{"compound": "orthorhombic AlCu5Sc6", "space_group": "Cmmm", "method": "DFT-r2SCAN", "mean Bader atomic volume of scandium [Å3]": 11.8, "mean Bader atomic volume of copper [Å3]": 22.9, "mean Bader atomic volume of aluminum [Å3]": 24.0}
{"compound": "tetragonal Pt3MgSc2", "space_group": "P4/mmm", "method": "DFT-r2SCAN", "mean Bader atomic volume of scandium [Å3]": 9.8, "mean Bader atomic volume of magnesium [Å3]": 5.4, "mean Bader atomic volume of platinum [Å3]": 25.7}
{"compound": "tetragonal SnGaAu2Ba", "space_group": "I-4m2", "method": "DFT-r2SCAN", "mean Bader atomic volume of barium [Å3]": 26.6, "mean Bader atomic volume of gold [Å3]": 28.0, "mean Bader atomic volume of gallium [Å3]": 18.8, "mean Bader atomic volume of tin [Å3]": 23.0}
{"compound": "tetragonal vanadium(IV) oxide", "space_group": "I4/m", "method": "r2SCAN+U", "mean Bader atomic volume of vanadium [Å3]": 7.0, "mean Bader atomic volume of oxygen [Å3]": 13.1}
{"compound": "monoclinic Zr2Rb3P5S18", "space_group": "Cc", "method": "r2SCAN+rVV10", "mean Bader atomic volume of rubidium [Å3]": 30.5, "mean Bader atomic volume of zirconium [Å3]": 12.4, "mean Bader atomic volume of phosphorus [Å3]": 10.0, "mean Bader atomic volume of sulfur [Å3]": 31.5}
{"compound": "triclinic CaMg5(CO3)(PO4)3(OH)", "space_group": "P-1", "method": "r2SCAN+rVV10", "mean Bader atomic volume of calcium [Å3]": 11.9, "mean Bader atomic volume of magnesium [Å3]": 4.7, "mean Bader atomic volume of hydrogen [Å3]": 2.1, "mean Bader atomic volume of carbon [Å3]": 3.0, "mean Bader atomic volume of phosphorus [Å3]": 2.7, "mean Bader atomic volume of oxygen [Å3]": 14.7}
{"compound": "GdMnSbO6", "space_group": "P312", "method": "r2SCAN+U", "mean Bader atomic volume of gadolinium [Å3]": 15.0, "mean Bader atomic volume of manganese [Å3]": 6.6, "mean Bader atomic volume of antimony [Å3]": 8.8, "mean Bader atomic volume of oxygen [Å3]": 13.5}
{"compound": "orthorhombic WCa3N4", "space_group": "Pmn21", "method": "DFT-r2SCAN", "mean Bader atomic volume of calcium [Å3]": 13.3, "mean Bader atomic volume of tungsten [Å3]": 12.8, "mean Bader atomic volume of nitrogen [Å3]": 19.7}
{"compound": "Zr6Pd7Al16", "space_group": "Fm-3m", "method": "DFT-r2SCAN", "mean Bader atomic volume of zirconium [Å3]": 16.8, "mean Bader atomic volume of palladium [Å3]": 29.7, "mean Bader atomic volume of aluminum [Å3]": 10.3}
{"compound": "cubic In3Tm", "space_group": "Pm-3m", "method": "DFT-r2SCAN", "mean Bader atomic volume of thulium [Å3]": 17.5, "mean Bader atomic volume of indium [Å3]": 26.1}
{"compound": "orthorhombic Pd2SrP4", "space_group": "Fddd", "method": "DFT-r2SCAN", "mean Bader atomic volume of strontium [Å3]": 19.0, "mean Bader atomic volume of palladium [Å3]": 19.7, "mean Bader atomic volume of phosphorus [Å3]": 18.5}
{"compound": "RbFeO2", "space_group": "Pbca", "method": "r2SCAN+U", "mean Bader atomic volume of rubidium [Å3]": 24.2, "mean Bader atomic volume of iron [Å3]": 9.7, "mean Bader atomic volume of oxygen [Å3]": 16.7}
{"compound": "V3Mo2B6", "space_group": "Cmmm", "method": "DFT-r2SCAN", "mean Bader atomic volume of vanadium [Å3]": 8.5, "mean Bader atomic volume of molybdenum [Å3]": 12.9, "mean Bader atomic volume of boron [Å3]": 8.2}
{"compound": "trigonal Ag3Pd2Mg4", "space_group": "P-3m1", "method": "DFT-r2SCAN", "mean Bader atomic volume of magnesium [Å3]": 6.0, "mean Bader atomic volume of palladium [Å3]": 27.5, "mean Bader atomic volume of silver [Å3]": 24.5}
{"compound": "monoclinic Ti2GaBiS6", "space_group": "P21/m", "method": "DFT-r2SCAN", "mean Bader atomic volume of bismuth [Å3]": 22.1, "mean Bader atomic volume of gallium [Å3]": 12.6, "mean Bader atomic volume of titanium [Å3]": 9.9, "mean Bader atomic volume of sulfur [Å3]": 26.5}
{"compound": "orthorhombic CdCaSrAsP", "space_group": "Cmc21", "method": "r2SCAN+rVV10", "mean Bader atomic volume of strontium [Å3]": 20.5, "mean Bader atomic volume of calcium [Å3]": 13.8, "mean Bader atomic volume of cadmium [Å3]": 21.7, "mean Bader atomic volume of arsenic [Å3]": 37.9, "mean Bader atomic volume of phosphorus [Å3]": 33.0}
{"compound": "orthorhombic Sc3Y13", "space_group": "Amm2", "method": "DFT-r2SCAN", "mean Bader atomic volume of yttrium [Å3]": 31.3, "mean Bader atomic volume of scandium [Å3]": 30.5}
{"compound": "monoclinic ScCaF5", "space_group": "C2/c", "method": "DFT-r2SCAN", "mean Bader atomic volume of calcium [Å3]": 11.9, "mean Bader atomic volume of scandium [Å3]": 8.1, "mean Bader atomic volume of fluorine [Å3]": 17.2}
{"compound": "rhombohedral Nb6LuTlCl18", "space_group": "R3", "method": "DFT-r2SCAN", "mean Bader atomic volume of thallium [Å3]": 32.0, "mean Bader atomic volume of lutetium [Å3]": 13.5, "mean Bader atomic volume of niobium [Å3]": 13.8, "mean Bader atomic volume of chlorine [Å3]": 27.3}
{"compound": "tetragonal GaZnCa4", "space_group": "P4/mmm", "method": "DFT-r2SCAN", "mean Bader atomic volume of calcium [Å3]": 19.8, "mean Bader atomic volume of zinc [Å3]": 54.2, "mean Bader atomic volume of gallium [Å3]": 48.0}
{"compound": "orthorhombic AuIrZr2", "space_group": "Amm2", "method": "DFT-r2SCAN", "mean Bader atomic volume of zirconium [Å3]": 13.6, "mean Bader atomic volume of iridium [Å3]": 25.5, "mean Bader atomic volume of gold [Å3]": 24.6}
{"compound": "orthorhombic GaNaK2Sb2", "space_group": "Ibam", "method": "r2SCAN+rVV10", "mean Bader atomic volume of potassium [Å3]": 24.7, "mean Bader atomic volume of sodium [Å3]": 10.4, "mean Bader atomic volume of gallium [Å3]": 20.4, "mean Bader atomic volume of antimony [Å3]": 55.7}
{"compound": "tetragonal Cu3Pd4Cr", "space_group": "P4/mmm", "method": "DFT-r2SCAN", "mean Bader atomic volume of chromium [Å3]": 10.4, "mean Bader atomic volume of palladium [Å3]": 16.2, "mean Bader atomic volume of copper [Å3]": 11.1}
{"compound": "triclinic CuTeSe3", "space_group": "P-1", "method": "r2SCAN+rVV10", "mean Bader atomic volume of copper [Å3]": 13.8, "mean Bader atomic volume of tellurium [Å3]": 30.5, "mean Bader atomic volume of selenium [Å3]": 29.6}